First-principles data

| Formula | System | Functional | Remark | Result |
|---|---|---|---|---|
| reduced-density amorphous InGaZnO₄ (ρ = 5.24 g cm⁻³) | Zn atom (bonded to 4 O at 1.93 to 1.98 Å), defect-free, melt-quenched sample 8 | LAK on r²SCAN geometries | such values missed their lab check; a learned potential made the glass | ⁶⁷Zn quadrupolar coupling constant C_Q 22.5 MHz |
| amorphous Ga-Zn oxide (Ga:Zn = 1:5) | Zn atom (bonded to 3 O and 1 H; to 4 O without the defect; 1.74 Å from the defect) at an O vacancy holding one H (charge +1; as H on metal; the missing O was bonded to 1 Ga and 3 Zn; nearest metals Zn at 1.5 Å, Zn at 2.1 Å, Zn at 2.1 Å, Ga at 2.4 Å and Zn at 3.4 Å) | DFT-r2SCAN | such values missed their lab check; a learned potential made the glass | ⁶⁷Zn quadrupolar coupling constant C_Q 16.3 MHz; ηQ 0.19 |
| amorphous InGaZnO_x (In/Ga/Zn molar ratio 1/1/4) | Zn atom (bonded to 4 O; 3.83 Å from the defect) at an O vacancy holding two H (charge 0; as two H on metals; the missing O was bonded to 4 Zn; nearest metals Zn at 1.9 Å, Zn at 2.0 Å, Zn at 2.1 Å, Zn at 2.1 Å and Zn at 3.7 Å) | HSE06 on r²SCAN geometries | such values missed their lab check; a learned potential made the glass; includes a lasting rearrangement of the glass | ⁶⁷Zn quadrupolar coupling constant C_Q 21.8 MHz |
| amorphous InGaZnO_x (In/Ga/Zn molar ratio 4/2/3) | Zn atom (bonded to 4 O; to 5 O without the defect; 2.33 Å from the defect) at an O vacancy holding one H (charge -1; as H on metal; the missing O was bonded to 1 In, 1 Ga and 2 Zn; nearest metals Zn at 1.6 Å, In at 2.0 Å, In at 2.2 Å, Zn at 2.3 Å and Ga at 3.0 Å) | HSE06 on r²SCAN geometries | such values missed their lab check; a learned potential made the glass; it may ionize in a larger cell; metals trap two of the electrons, and in HSE06 such forms are almost never as stable as charge +1 | ⁶⁷Zn quadrupolar coupling constant C_Q 16.1 MHz |
| amorphous In-Ga-Zn oxide (In:Ga:Zn = 1:3:6) | Zn atom (bonded to 4 O; 3.85 Å from the defect) at an O vacancy (charge 0; the missing O was bonded to 2 Ga and 2 Zn; nearest metals Ga at 1.4 Å, Ga at 1.6 Å, Zn at 2.1 Å, Zn at 2.5 Å and Zn at 3.3 Å) | HSE06 on r²SCAN geometries | such values missed their lab check; a learned potential made the glass | ⁶⁷Zn quadrupolar coupling constant C_Q 25.1 MHz |
| amorphous InGaZnO_x (In/Ga/Zn molar ratio 2/1/2) | Zn atom (bonded to 5 O; 3.76 Å from the defect) at an O vacancy holding one H (charge -1; as H on metal; the missing O was bonded to 1 In, 1 Ga and 1 Zn; nearest metals Ga at 1.9 Å, Zn at 1.9 Å, In at 2.2 Å, In at 3.5 Å and Ga at 3.5 Å) | HSE06 on r²SCAN geometries | such values missed their lab check; a learned potential made the glass; it may ionize in a larger cell; metals trap two of the electrons, and in HSE06 such forms are almost never as stable as charge +1 | ⁶⁷Zn quadrupolar coupling constant C_Q -5.6 MHz |
| amorphous InGaZnO_x (In/Ga/Zn molar ratio 1/2/1) | Zn atom (neighbours O at 1.99, 2.01, 2.10 and 2.11 Å; H at 1.82 Å; nearest metal Zn at 2.92 Å; 1.82 Å from the defect) at interstitial H (charge -1; as H on metal; nearest metals Zn at 1.8 Å, In at 1.9 Å, Zn at 2.8 Å, Ga at 3.0 Å and Zn at 3.2 Å) | DFT-r2SCAN | such values missed their lab check; a learned potential made the glass; usually not the lowest form at this charge; includes a lasting rearrangement of the glass | ⁶⁷Zn quadrupolar coupling constant C_Q 12.5 MHz; ηQ 0.64 |
| amorphous InGaZnO_x (In/Ga/Zn molar ratio 2/1/3) | Zn atom (bonded to 4 O; 3.68 Å from the defect) at an O vacancy (charge 0; the missing O was bonded to 2 In and 2 Zn; nearest metals Zn at 1.6 Å, In at 1.7 Å, In at 2.4 Å, Zn at 2.4 Å and Zn at 3.7 Å) | HSE06 on r²SCAN geometries | such values missed their lab check; a learned potential made the glass | ⁶⁷Zn quadrupolar coupling constant C_Q 19.7 MHz |
| amorphous In-Ga-Zn oxide (In:Ga:Zn = 1:3:2) | Zn atom (bonded to 4 O at 1.95 to 2.02 Å), defect-free, quenched sample 5 | HSE06 on r²SCAN geometries | such values missed their lab check; a learned potential made the glass | ⁶⁷Zn quadrupolar coupling constant C_Q 24.9 MHz |
| indium zinc oxide (amorphous, 1 In per 2 Zn) | Zn atom (neighbours O at 1.88, 2.00 and 2.01 Å; H at 1.65 Å; nearest metal Zn at 2.70 Å; 1.65 Å from the defect) at interstitial H (charge -1; as H on metal; nearest metals Zn at 1.6 Å, In at 1.9 Å, Zn at 2.7 Å, Zn at 2.8 Å and Zn at 2.8 Å) | LAK on r²SCAN geometries | such values missed their lab check; a learned potential made the glass; the structure isn't a minimum in HSE06; usually not the lowest form at this charge | ⁶⁷Zn quadrupolar coupling constant C_Q -20.1 MHz; ηQ 0.54 |
| amorphous InGaZnO_x (In/Ga/Zn molar ratio 3/1/1) | Zn atom (bonded to 4 O at 1.91 to 2.11 Å), defect-free, melt-quenched sample 4 | DFT-r2SCAN | such values missed their lab check; a learned potential made the glass; the sign means little, as η is near 1 | ⁶⁷Zn quadrupolar coupling constant C_Q 17.4 MHz; ηQ 0.98 |
| amorphous In-Ga-Zn oxide (In:Ga:Zn = 4:1:1) | Zn atom (bonded to 4 O; 2.54 Å from the defect) at an O vacancy holding one H (charge -1; as H on metal; the missing O was bonded to 2 In, 1 Ga and 1 Zn; nearest metals Zn at 1.8 Å, In at 1.8 Å, Zn at 2.5 Å, In at 2.7 Å and In at 3.5 Å) | LAK on r²SCAN geometries | such values missed their lab check; a learned potential made the glass; it may ionize in a larger cell; metals trap two of the electrons, and in HSE06 such forms are almost never as stable as charge +1 | ⁶⁷Zn quadrupolar coupling constant C_Q 44.2 MHz |